Calculated properties

DFT-LDA gives a two-dimensional crystal of BiSbTe3 an E_vac − E_VBM of 5.35 eV. PBE+D3(BJ) gives a sheet of InPN2 (two layers, parallel, N over N) (remark: doubtful) a workfunction of 4.16 eV. DFT-LDA predicts that a sheet of InTe (two layers, turned 180°, Te over In) has an interlayer binding energy of the bilayer of 0.218 J m⁻². PBE+D3(BJ) gives TiSnS2TeSe [P3m1, no. 156] (1/1 SL) a formation energy per atom of -0.75 eV atom⁻¹. DFT (PBEsol) predicts that Lu2PBi [R-3m, no. 166] has an average DOS within approximately ±0.4 eV of the Fermi level of 0.336 states/eV per atom. DFT (PBEsol) gives PdPb4 [Ccce, no. 68] a lattice constant a of 6.709 Å, a b of 12.19 Å, a lattice parameter c of 6.567 Å, a density of 11.56 g/cm3, a mean distance to the closest neighbouring atom of 2.862 Å and an average nearest-neighbor distance around Pd (CN = 8) of 2.882 Å. vdW-DF-cx gives ZrTaSi2 [Pmn21] a calculated band gap of 0.00 eV. DFT (PBE) gives VCrS4 [I-4, no. 82] (1/1 SL) a density of 2.525 g/cm3, a mean distance to the closest neighbouring atom of 2.196 Å, a lattice constant a of 5.571 Å, a lattice parameter c of 9.800 Å, an average nearest-neighbor distance around Cr (CN = 4) of 2.195 Å and an average nearest-neighbor distance around V (CN = 4) of 2.198 Å. PBEsol+D3(BJ) gives a two-dimensional crystal of gallium monoselenide (two monolayers stacked with a 180° twist, selenium over hollow sites) an E_vac − E_VBM of 5.29 eV. PET-OMAD-S (machine-learned potential) predicts that Li4Ag2BiSb [P-4m2, no. 115] (1/1 SL) has a mean atomic volume of 18.3 Å³/atom. DFT-LDA gives CdNiO2 [P3m1, no. 156] a net spin moment of 0.47 μB/atom. MACE-MPA-0 (machine-learned potential) predicts that AgCuAl [I4mm] has a formation energy per atom of -0.10 eV atom⁻¹.